{"formula": "Ca₂Sr₃O₅", "sg": "P6₃/mmc", "xc": "r2SCAN", "calculated density [g/cc]": 4.47, "energy above the lowest-energy combination of other phases [meV atom⁻¹]": 42, "cohesive energy (E_coh) [eV/atom]": 5.41}
{"formula": "W₂Si", "sg": "I4/mcm", "xc": "r2SCAN", "calculated density [g/cc]": 15.20, "energy above the lowest-energy combination of other phases [meV atom⁻¹]": 21, "cohesive energy (E_coh) [eV/atom]": 7.00, "electronic DOS g(EF) [per eV per atom]": 0.54}
{"formula": "Zn₉CuO₁₀", "sg": "P1", "xc": "r2SCAN", "calculated density [g/cc]": 5.73, "energy above the lowest-energy combination of other phases [meV atom⁻¹]": 42, "cohesive energy (E_coh) [eV/atom]": 3.79}
{"formula": "AlMgPO", "sg": "Pca2₁", "xc": "r2SCAN+rVV10", "calculated density [g/cc]": 2.61, "energy above the lowest-energy combination of other phases [meV atom⁻¹]": 117, "cohesive energy (E_coh) [eV/atom]": 4.75}
{"formula": "BeNiCo₄Fe₂", "sg": "P4/mmm", "xc": "r2SCAN", "calculated density [g/cc]": 8.12, "energy above the lowest-energy combination of other phases [meV atom⁻¹]": 133, "cohesive energy (E_coh) [eV/atom]": 4.68, "electronic DOS g(EF) [per eV per atom]": 0.58}
{"formula": "Fe₁₁Zn₄O₂₀", "sg": "I4₁/a", "xc": "r2SCAN+U", "calculated density [g/cc]": 5.25, "energy above the lowest-energy combination of other phases [meV atom⁻¹]": 3}
{"formula": "ScGa2N3", "sg": "Imm2", "xc": "r2SCAN", "calculated density [g/cc]": 5.39, "energy above the lowest-energy combination of other phases [meV atom⁻¹]": 130, "cohesive energy (E_coh) [eV/atom]": 5.04}
{"formula": "PdNi₃Sb₃", "sg": "P-3m1", "xc": "r2SCAN+rVV10", "calculated density [g/cc]": 9.08, "energy above the lowest-energy combination of other phases [meV atom⁻¹]": 62, "cohesive energy (E_coh) [eV/atom]": 4.17, "electronic DOS g(EF) [per eV per atom]": 0.56}
{"formula": "CdBeSe2", "sg": "Pna21", "xc": "r2SCAN+rVV10", "calculated density [g/cc]": 5.28, "energy above the lowest-energy combination of other phases [meV atom⁻¹]": 20, "cohesive energy (E_coh) [eV/atom]": 3.47}
{"formula": "Ge3MoO6", "sg": "P-31c", "xc": "r2SCAN+U", "calculated density [g/cc]": 4.40, "energy above the lowest-energy combination of other phases [meV atom⁻¹]": 72}
{"formula": "IrAlSr₂S₅", "sg": "P2₁/c", "xc": "r2SCAN", "calculated density [g/cc]": 4.25, "energy above the lowest-energy combination of other phases [meV atom⁻¹]": 87}
{"formula": "MoPt3P5", "sg": "Pca21", "xc": "r2SCAN+rVV10", "calculated density [g/cc]": 9.77, "energy above the lowest-energy combination of other phases [meV atom⁻¹]": 140, "cohesive energy (E_coh) [eV/atom]": 5.27, "electronic DOS g(EF) [per eV per atom]": 0.29}
{"formula": "VAsO₄", "sg": "Pnma", "xc": "r2SCAN+U", "calculated density [g/cc]": 4.47, "energy above the lowest-energy combination of other phases [meV atom⁻¹]": 4}
{"formula": "Ga₂B₃", "sg": "C2/m", "xc": "r2SCAN", "calculated density [g/cc]": 4.86, "energy above the lowest-energy combination of other phases [meV atom⁻¹]": 74, "cohesive energy (E_coh) [eV/atom]": 4.78, "electronic DOS g(EF) [per eV per atom]": 0.14}
{"formula": "InHg₂SbTe₂", "sg": "P3m1", "xc": "r2SCAN+rVV10", "calculated density [g/cc]": 7.03, "energy above the lowest-energy combination of other phases [meV atom⁻¹]": 85, "cohesive energy (E_coh) [eV/atom]": 2.12, "electronic DOS g(EF) [per eV per atom]": 0.11}
{"formula": "AsTeSe", "sg": "P1", "xc": "optB86b-vdW", "calculated density [g/cc]": 5.45}
{"formula": "Al₃CO₂", "sg": "P321", "xc": "r2SCAN+rVV10", "calculated density [g/cc]": 3.44, "energy above the lowest-energy combination of other phases [meV atom⁻¹]": 184, "cohesive energy (E_coh) [eV/atom]": 5.88}
{"formula": "CuCoVTiCa", "sg": "Imm2", "xc": "r2SCAN", "calculated density [g/cc]": 4.94, "energy above the lowest-energy combination of other phases [meV atom⁻¹]": 366, "cohesive energy (E_coh) [eV/atom]": 3.85, "electronic DOS g(EF) [per eV per atom]": 0.86}
{"formula": "Fe₃MoY₂", "sg": "P6₃/mmc", "xc": "PBEsol", "calculated density [g/cc]": 7.65, "energy above the lowest-energy combination of other phases [meV atom⁻¹]": 51, "electronic DOS g(EF) [per eV per atom]": 0.65}
{"formula": "BiCu₅Y₂", "sg": "P-6m2", "xc": "r2SCAN", "calculated density [g/cc]": 7.19, "energy above the lowest-energy combination of other phases [meV atom⁻¹]": 208, "cohesive energy (E_coh) [eV/atom]": 3.97, "electronic DOS g(EF) [per eV per atom]": 0.36}
{"formula": "Sn₂SiS₄", "sg": "P-1", "case": "non-spin-polarized", "lab value": "Sn2SiS4 (monoclinic, P21/c): density = 3.869 g/cm³ (X-ray density)", "xc": "r2SCAN+rVV10", "calculated density [g/cc]": 3.78, "cohesive energy (E_coh) [eV/atom]": 4.04}
{"formula": "Sr2ZrSe4", "sg": "P21/c", "xc": "r2SCAN", "calculated density [g/cc]": 4.95, "energy above the lowest-energy combination of other phases [meV atom⁻¹]": 51, "cohesive energy (E_coh) [eV/atom]": 4.75}
{"formula": "RuLu₂O₆", "sg": "C2/c", "xc": "r2SCAN", "calculated density [g/cc]": 8.36, "energy above the lowest-energy combination of other phases [meV atom⁻¹]": 22, "cohesive energy (E_coh) [eV/atom]": 6.13}
{"formula": "rock-salt aluminum antimonide", "sg": "Fm-3m", "case": "non-spin-polarized", "lab value": "AlSb (F-43m): density = 4.26 g/cm³ (300 K), cohesive energy = 3.6 eV per atom (enthalpy of atomisation)", "xc": "r2SCAN+rVV10", "calculated density [g/cc]": 5.31, "cohesive energy (E_coh) [eV/atom]": 3.24, "electronic DOS g(EF) [per eV per atom]": 0.50}